Calculated properties

rhombohedral Ta2Si3C2Ge3 (space group R3m)
functional: DFT-r2SCAN
calculated band gap Eg: 0.0 eV

monoclinic BaGd2S3 (space group C2/m), on the lattice of BaGd2Se3
functional: DFT-HSE06
calculated band gap Eg: 0.0 eV

Co12PdRu3 (space group P-6m2)
functional: TASK
calculated band gap Eg: 0.0 eV

tetragonal UFe4Si4 (space group I4/m), +2.4% biaxial strain in the (001) plane
functional: HISS
remark: not the ground state
calculated band gap Eg: 0.0 eV